Simulation summary

We ran LAK on r²SCAN geometries on an In atom (neighbours O at 2.05, 2.09, 2.13 and 2.14 Å; nearest metal Ga at 3.24 Å; 2.21 Å from the defect) at an O vacancy (charge +1; the missing O was bonded to 1 In and 2 Ga; nearest metals Ga at 1.9 Å, In at 2.2 Å, Ga at 2.6 Å, Zn at 3.2 Å and Zn at 3.3 Å) in a-InGaZnO$_{4}$ (low density, 4.75 g/cc) (remark: not checked against measurements; a learned potential made the glass; the isotropic part lacks core polarization; this form is never the stable one in HSE06) and found that its isotropic ¹¹⁵In hyperfine coupling is 894 MHz, its principal ¹¹⁵In hyperfine value (smallest in size) is 856 MHz, its principal ¹¹⁵In hyperfine value (middle in size) is 858 MHz and its principal ¹¹⁵In hyperfine value (largest in size) is 967 MHz.